DFT results

I4/mmm Hf3Te2(001) on P21/m V2O5(001) by r2SCAN+rVV10 (remark: this method failed a lab check: work of separation) => work of separation 0.62 J/m²
I4/mcm CuAl2(211) on Im-3m Fe(110) by r2SCAN+rVV10 => work of separation 4.01 J/m², shortest distance across 2.38 Å, contact potential -0.70 eV
P63/mmc Mg(10-10) on Pna21 ZnSiN2(100) by r2SCAN+rVV10 (remark: this method failed a lab check: work of separation) => work of separation 2.12 J/m²
P63/mcm Hf5Ge3(0001) on P6/mmm AlB2(0001) by r2SCAN+rVV10 => work of separation 4.18 J/m², shortest distance across 2.33 Å, contact potential -2.83 eV